First-principles data

Crystal	Space group	System	Functional	Remark	Result
Ir	Fm-3m	free-standing 1.11 nm thick (111) film, 5 atomic layers, with 7.8 H atoms/nm² adsorbed in an ordered layer on the top face	RPBE on rescaled r2SCAN geometries	this method missed its lab check on elements' work functions	average work function of the top and bottom surfaces 5.38 eV
one Ti atom on free-standing graphene with a six-atom hole (one ring) whose 6 rim atoms are replaced by N	-	where it lands, in a periodic sheet of 66 atoms	r2SCAN+rVV10	-	work function on the side with the atom 3.98 eV
clean (0001) surface of ruthenium	-	inhibitor layer of hexamethyldisilazane (bound by SiMe3(NHSiMe3) → Si2C6H18N* + ½ H2), 1.57 nm² periodic slab, molecular surface concentration 0.6 nm⁻²	r2SCAN+rVV10	-	workfunction 3.97 eV
Al₃Sc	Pm-3m, #221	substrate-free layer, 1.02 nm thick, parallel to the (100) plane, 5-atomic-layer slab, Al termination on both surfaces, ordered H overlayer adsorbed on the upper one at a coverage of 6 atoms/nm²	PBEsol on rescaled r2SCAN geometries	this method missed its lab check on elements' work functions	average work function of the top and bottom surfaces 4.23 eV
oxygen adatom layer on the aluminum-terminated Al₃Ti(110) surface	-	surface cell area 1.4 nm²	rev-vdW-DF2	the surface itself rearranges; lies above a mixture of thinner and denser layers in rev-vdW-DF2; may be far too high, as forms that rebuild the surface were set aside	work function of the adsorbate-covered surface at 12.9 per nm² 5.20 eV; work function of the adsorbate-covered surface at 15.0 per nm² 5.50 eV; work function of the adsorbate-covered surface at 17.1 per nm² 5.60 eV
an adlayer of tmeda on Al/Ni-terminated NiAl(110)	-	1.64 nm² cell, tmeda: tetramethylethylenediamine	rev-vdW-DF2	-	work function of the adsorbate-covered surface at 0.6 per nm² 3.60 eV; Bader net charge per adsorbed species (mean) at 0.6/nm² -0.18 e; work function of the adsorbate-covered surface at 1.2 per nm² 2.87 eV; Bader net charge per adsorbed species (mean) at 1.2/nm² -0.21 e; work function of the adsorbate-covered surface at 1.8 per nm² 2.89 eV; Bader net charge per adsorbed species (mean) at 1.8/nm² -0.17 e
an adlayer of N(CH3)2 on Si-terminated tetragonal WSi2(112)	-	1.24 nm² cell	rev-vdW-DF2	-	work function of the adsorbate-covered surface at 0.8 per nm² 4.25 eV; Bader net charge per adsorbed species (mean) at 0.8/nm² -0.73 e; work function of the adsorbate-covered surface at 1.6 per nm² 4.00 eV; Bader net charge per adsorbed species (mean) at 1.6/nm² -0.74 e; work function of the adsorbate-covered surface at 2.4 per nm² 3.86 eV; Bader net charge per adsorbed species (mean) at 2.4/nm² -0.74 e
SiH₃/NiSi(010) adlayer (Ni/Si-terminated substrate, axes b < a < c)	-	surface cell area 1.16 nm²	rev-vdW-DF2	the surface itself rearranges; at best metastable in rev-vdW-DF2	work function of the adsorbate-covered surface at 8.7 per nm² 4.63 eV; Bader net charge per adsorbed species (mean) at 8.7/nm² -0.09 e
pseudomorphic Ta film on Pd(100)	-	film thickness of 2 monolayers	r2SCAN+rVV10	the slab's magnetism may be an artefact	surface work function 5.12 eV; closest film–substrate contact to Pd, first film layer 2.79 Å; net Bader charge per atom of the first layer 0.62 e; unsigned Hirshfeld spin moment per atom in the outermost layer 0.00 μB; d-band center of the top layer relative to the Fermi level 1.11 eV
P adatom layer on the Al-terminated (001) face of the θ phase, CuAl₂	-	surface cell area 1.46 nm²	rev-vdW-DF2	the surface itself rearranges; at best metastable in rev-vdW-DF2; may be far too high, as forms that rebuild the surface were set aside	work function of the adsorbate-covered surface at 14.4 per nm² 5.08 eV
Ag	Fm-3m, #225	suspended 1.06 nm diameter [100]-oriented nanowire, 21 atoms/cell	PBEsol on rescaled r2SCAN geometries	this method missed its lab check on elements' work functions	Φ 4.22 eV
C adlayer on IrSi(011) with Si termination, indexed with b < a < c	-	surface cell area 1.57 nm²	rev-vdW-DF2	the surface itself rearranges; lies above a mixture of thinner and denser layers in rev-vdW-DF2	work function of the adsorbate-covered surface at 7.6 per nm² 4.80 eV; Bader net charge per adsorbed species (mean) at 7.6/nm² -1.33 e
CH₃C(ads) on Pt(111)	-	surface cell area 1.29 nm²	rev-vdW-DF2	a forced packing, past saturation	work function of the adsorbate-covered surface at 14.8 per nm² 2.05 eV; Bader net charge per adsorbed species (mean) at 14.8/nm² -0.20 e
single Sn atom on freestanding graphene with a double vacancy	-	adsorption site, 70-atom periodic sheet	r2SCAN+rVV10	-	work function on the side with the atom 3.87 eV
TaP	I4₁md, #109	substrate-free layer, 2.28 nm thick, parallel to the (001) plane, asymmetric slab of 16 atomic layers, Ta-terminated top surface	PBEsol on rescaled r2SCAN geometries	this method missed its lab check on elements' work functions	average work function of the top and bottom surfaces 4.93 eV
pseudomorphic Au film on Pt(100)	-	film thickness of 3 monolayers	r2SCAN+rVV10	the program warned about an electronic state	surface work function 5.25 eV; closest film–substrate contact to Pt, first film layer 2.87 Å; net Bader charge per atom of the first layer 0.03 e; unsigned Hirshfeld spin moment per atom in the outermost layer 0.00 μB; d-band center of the top layer relative to the Fermi level -3.63 eV
C₂H₅(ads) on W(110)	-	surface cell area 1.14 nm²	rev-vdW-DF2	-	work function of the adsorbate-covered surface at 0.9 per nm² 4.41 eV; Bader net charge per adsorbed species (mean) at 0.9/nm² -0.50 e; work function of the adsorbate-covered surface at 2.6 per nm² 3.50 eV; Bader net charge per adsorbed species (mean) at 2.6/nm² -0.55 e; work function of the adsorbate-covered surface at 3.5 per nm² 3.27 eV; Bader net charge per adsorbed species (mean) at 3.5/nm² -0.58 e
Mo/N-terminated (001) surface of β-phase Mo₂N with a layer of adsorbed H atoms	-	surface cell area 1.08 nm²	rev-vdW-DF2	-	work function of the adsorbate-covered surface at 7.4 per nm² 4.49 eV; Bader net charge per adsorbed species (mean) at 7.4/nm² -0.40 e; work function of the adsorbate-covered surface at 11.1 per nm² 5.29 eV; Bader net charge per adsorbed species (mean) at 11.1/nm² -0.36 e; work function of the adsorbate-covered surface at 13.0 per nm² 5.72 eV; Bader net charge per adsorbed species (mean) at 13.0/nm² -0.34 e
Cl-adsorbed Al(100) (θ = 18.9 Cl/nm², initially adsorbate-free surface)	-	1.27 nm² surface cell	rev-vdW-DF2//r2SCAN+rVV10	a rebuilt layer, which a real surface needn't reach; r2SCAN+rVV10 missed its lab check on level shifts	electron work function 5.56 eV; modification-induced work function change, ΔΦ 1.12 eV
pseudomorphic V film on Ir(100)	-	film thickness 1 ML	r2SCAN+rVV10	-	surface work function 3.95 eV; closest film–substrate contact to Ir, first film layer 2.56 Å; net Bader charge per atom of the first layer 0.74 e; unsigned Hirshfeld spin moment per atom in the outermost layer 2.53 μB; d-band center of the top layer relative to the Fermi level 0.41 eV
adsorbed NH₃ on the Ni-terminated (100) surface of δ-Ni₂Si (axis setting b < a < c)	-	surface cell area 1.05 nm²	rev-vdW-DF2	-	work function of the adsorbate-covered surface at 3.8 per nm² 2.12 eV; Bader net charge per adsorbed species (mean) at 3.8/nm² 0.06 e; work function of the adsorbate-covered surface at 4.8 per nm² 2.13 eV; Bader net charge per adsorbed species (mean) at 4.8/nm² 0.03 e; work function of the adsorbate-covered surface at 5.7 per nm² 2.19 eV; Bader net charge per adsorbed species (mean) at 5.7/nm² 0.01 e
CoSi	P2₁3, #198	suspended 0.98 nm diameter [111]-oriented nanowire, 54 atoms/cell, cell formula Co₂₇Si₂₇	PBEsol on rescaled r2SCAN geometries	this method missed its lab check on elements' work functions; partly reconstructed from the ideal cut	Φ 4.74 eV
single In atom on freestanding single-vacancy (SV) graphene, one C atom removed	-	adsorption site, 71-atom periodic sheet	r2SCAN+rVV10	-	work function on the side with the atom 4.26 eV
Mo	Im-3m, #229	substrate-free layer, 0.89 nm thick, parallel to the (110) plane, thickness of 4 atomic planes	RPBE on rescaled r2SCAN geometries	this method missed its lab check on elements' work functions	Φ 4.46 eV
layer of adsorbed NO on silicon-terminated TiSi₂ (111) with the C54 structure (Strukturbericht)	-	surface cell area 1.36 nm²	rev-vdW-DF2	the surface itself rearranges; at best metastable in rev-vdW-DF2; a structure isn't fully relaxed	work function of the adsorbate-covered surface at 10.3 per nm² 5.98 eV; Bader net charge per adsorbed species (mean) at 10.3/nm² -1.74 e
surface-bound CO on the mixed Hf/N-terminated (100) plane of HfN	-	surface cell area 1.03 nm²	rev-vdW-DF2	the surface itself rearranges; at best metastable in rev-vdW-DF2; a forced packing, past saturation; the program warned about an electronic state	work function of the adsorbate-covered surface at 15.6 per nm² 5.36 eV; Bader net charge per adsorbed species (mean) at 15.6/nm² -0.42 e
SiH adlayer on the Si-terminated NiSi₂(111) surface	-	surface cell area 1.15 nm²	rev-vdW-DF2	the surface itself rearranges	work function of the adsorbate-covered surface at 7.8 per nm² 4.43 eV; Bader net charge per adsorbed species (mean) at 7.8/nm² 0.06 e
NH₃ adlayer on the Si-terminated CoSi₂(111) surface	-	surface cell area 1.12 nm²	rev-vdW-DF2	-	work function of the adsorbate-covered surface at 0.9 per nm² 4.09 eV; Bader net charge per adsorbed species (mean) at 0.9/nm² 0.02 e; work function of the adsorbate-covered surface at 3.6 per nm² 2.23 eV; Bader net charge per adsorbed species (mean) at 3.6/nm² -0.05 e
an adlayer of CH3 on Si-terminated NbSi2(10-12)	-	1.53 nm² cell	rev-vdW-DF2	the surface itself rearranges	work function of the adsorbate-covered surface at 6.5 per nm² 3.54 eV; Bader net charge per adsorbed species (mean) at 6.5/nm² -0.69 e; work function of the adsorbate-covered surface at 7.8 per nm² 3.68 eV; Bader net charge per adsorbed species (mean) at 7.8/nm² -0.67 e; work function of the adsorbate-covered surface at 9.1 per nm² 3.57 eV; Bader net charge per adsorbed species (mean) at 9.1/nm² -0.65 e
F-adsorbed Cu(111) (θ = 18.2 F/nm², initially adsorbate-free surface)	-	0.66 nm² surface cell	r2SCAN+rVV10	a rebuilt layer, which a real surface needn't reach; this method missed its lab check on level shifts	electron work function 6.46 eV; modification-induced work function change, ΔΦ 1.51 eV
Al-terminated Al₃Ta(110) with additional Al adatoms on top	-	surface cell area 1.4 nm²	rev-vdW-DF2	-	work function of the adsorbate-covered surface at 0.7 per nm² 4.09 eV; Bader net charge per adsorbed species (mean) at 0.7/nm² 0.01 e; work function of the adsorbate-covered surface at 17.2 per nm² 4.35 eV; Bader net charge per adsorbed species (mean) at 17.2/nm² 0.03 e
Ta	Im-3m, #229	substrate-free layer, 1.17 nm thick, parallel to the (110) plane, slab of 5 atomic layers, ordered Cl adlayer (6.5 atoms/nm²) on the top surface	RPBE on rescaled r2SCAN geometries	this method missed its lab check on elements' work functions	average work function of the top and bottom surfaces 4.34 eV